## trigonal ordered Cd₀.₅Zn₀.₅O [No. 156], (0001) in-plane biaxial strain of -1.5%
PBEsol results
E_strain: 2.872 meV per atom
average in-plane stress (tensile positive): -2.087 GPa